Computed values

Q: What does r2SCAN with HSE06 band edges give for the N self-interstitial in w-boron nitride in P6₃mc (in the growth regime where the defect forms most readily)?
A: The formation energy with Fermi level in mid gap is 9.62 eV.

Q: What does r2SCAN+rVV10 with HSE06 band edges give for Mg replacing Sc in BaAgScSe₃ in P2₁/m (in the growth regime where the defect forms most readily)?
A: The formation energy with Fermi level in mid gap is 0.03 eV.

Task: estimate the r2SCAN with HSE06 band edges result for As replacing Si in KSi₂P₃ in C2/c (at (0.22, 0.44, 0.63), Wyckoff 8f, defect E_form minimized over allowed chemical potentials).
Answer: formation energy with Fermi level in mid gap 0.86 eV

Task: estimate the r2SCAN+rVV10 with HSE06 band edges result for a missing Cd atom in CaAl2Si2-type BaCd₂As₂ in P-3m1 (in the growth regime where the defect forms most readily).
Answer: formation energy with Fermi level in mid gap 1.02 eV